We ran r2SCAN+rVV10 on monoclinic AgN2O6 (P21/c) and found that its stiffness coefficient c46 is -2.8 GPa.
We ran r2SCAN+U+rVV10 on monoclinic V2SnBr6 (C2/m) and found that its avg. Bader charge (Sn) is 1.17 e, its avg. Bader charge (V) is 1.35 e and its avg. Bader charge (Br) is -0.64 e.
We ran r2SCAN+rVV10 on orthorhombic Mg4Te3S (Pmm2) and found that its stiffness coefficient c11 is 67.3 GPa, its stiffness coefficient c12 is 24.3 GPa, its stiffness coefficient c13 is 36.3 GPa, its stiffness coefficient c22 is 69.8 GPa, its stiffness coefficient c23 is 37.5 GPa and its stiffness coefficient c33 is 50.5 GPa.
We ran DFT-r2SCAN on orthorhombic GaZn5Au6 (Cmmm) and found that its computed energy gap is 0.00 eV.
We ran DFT-r2SCAN on tetragonal Ga3Au4Ba2Ge (P-4m2) and found that its real part of the relative permittivity at 633 nm is -9.1 and its ε2 at 633 nm is 23.
We ran DFT-r2SCAN on orthorhombic Cu4TlF7 (Immm) and found that its total magnetic moment per atom is 0.17 μB/atom.
When cubic RhLuPo (F-43m) is calculated with DFT-r2SCAN, the shortest Lu–Rh distance is 2.84 Å and the shortest Rh–Po distance is 2.84 Å.
We ran DFT-r2SCAN on monoclinic AuPd2F8 (C2/m) and found that its m* of holes at 15° from the a-axis is 1.9 mₑ, its effective mass of holes in the b direction is 2.5 mₑ and its hole effective mass at 15 degrees from the direction perpendicular to the ab plane is 3.0 mₑ.
We ran r2SCAN+rVV10 on monoclinic CuLaSe2 (P21/c) and found that its shortest Cu–Se distance is 2.37 Å and its shortest La–Se distance is 2.97 Å.
When tetragonal NaK2PO4 (I-4) is calculated with DFT-r2SCAN, the electron effective mass m* is 0.51 mₑ.
We ran DFT-r2SCAN on orthorhombic ZnPd8Sb2 (Immm) and found that its ωp is 4.35 eV, its root-mean-square Fermi velocity is 6.39 ×10⁵ m/s, its product of resistivity and mean free path is 17.5 ×10⁻¹⁶ Ω m², its ωp,min is 4.07 eV, its maximum Drude plasma frequency is 4.86 eV and its best-axis ρλ is 14.1 ×10⁻¹⁶ Ω m².
When Zr6O (P-31c) is calculated with DFT-r2SCAN, the interband ε2 at 0.5 eV is 59, the interband ε2 at 0.75 eV is 44, the interband ε2 at 1 eV is 43, the interband ε2 at 1.25 eV is 37, the interband ε2 at 1.5 eV is 32 and the interband ε2 at 2 eV is 27.
When rhombohedral OsBa3LiO6 (R-3c) is calculated with r2SCAN shifted to the HSE06 gap, the refractive index perpendicular to the c axis at 589 nm is 2.17 and the real part of the refractive index for E ∥ c at 589 nm is 2.30.
When orthorhombic Ru2GeSb (Pmc21) is calculated with DFT-r2SCAN (remark: metallic, and in good metals electrons carry most of the heat), the electronic heat conductivity λe at 300 K by the Wiedemann–Franz–Lorenz law is 8.4 W/(m·K), the bulk/shear modulus ratio is 1.93, the P-wave velocity VP is 5.28 km s⁻¹, the transverse acoustic velocity is 2.92 km s⁻¹, the mean acoustic wave velocity is 3.25 km s⁻¹, the Debye temperature is 380 K and the minimum lattice contribution to the thermal conductivity is 0.95 W/(m·K).
We ran DFT-r2SCAN on cubic Hg3NaCs4F12 (Im-3m) and found that its shear modulus is 17.6 GPa, its Young's modulus is 46.7 GPa, its Poisson's ratio σ is 0.33, its volumetric mass density is 6.12 g/cm3, its bulk modulus is 45.6 GPa and its universal anisotropy index A^U is 0.01.
When Ra2Al2O5 (Ima2) is calculated with DFT-r2SCAN, the electron density-of-states effective mass is 0.36 mₑ, the Nc at 300 K is 5.5e+18 cm^-3, the energy difference between the first and second conduction bands is 1.67 eV, the mh is 3.1 mₑ, the hole density-of-states effective mass is 9.5 mₑ and the VB effective density of states at 300 K is 7.3e+20 cm^-3.